Calculated properties

crystal & symmetry & case & method & remark & result \\
\hline
InIrY$_4$ & F$\bar{4}$3m & Ag on the Ir site (AgIr), 1 in 4 & DFT (PBEsol) & - & substitution energy 1.50 eV \\
NiCu$_3$Co$_{16}$Ti$_4$ & P$\bar{4}$3m & - & r2SCAN meta-GGA & doubtful & density of states within about 0.4 eV of the Fermi level 0.935 states/eV per atom; spin polarisation near the Fermi level -54.95 %; largest spin moment on one atom 1.792 μB; energy of mixing from TiCo4Cu and TiCo4Ni in the F-43m structure -0.284 meV/atom \\
V2HfTa2C5 & R3m & neutral Hf vacancy, 40-atom cell & r²SCAN+SOC & - & density of states within about 0.4 eV of the Fermi level 0.317 states/eV per atom \\
TiTa$_2$HfSi$_2$ & Pmc2$_1$ & - & r2SCAN meta-GGA & - & density of states within about 0.4 eV of the Fermi level 0.525 states/eV per atom; shear modulus (Hill average) 132.0 GPa; Young's modulus (Hill average) 319.9 GPa; energy of mixing from TaTiSi and HfTaSi in the P4/mbm structure 3.391 meV/atom; Poisson's ratio (Hill average) 0.212; longitudinal speed of sound in a polycrystal 5.761 km/s \\